Calculated properties

Q: What does r2SCAN+rVV10 give for Nb grown pseudomorphically on the clean TiN(100) surface (2 atomic layers)?
A: The work function is 4.39 eV, the shortest distance from the first layer to substrate N is 2.16 Å, the Bader charge per atom of the first layer is 0.36 e, the magnitude of the top layer's Hirshfeld spin moment per atom is 0.00 μB and the top layer's d-band centre relative to the Fermi level is 0.78 eV.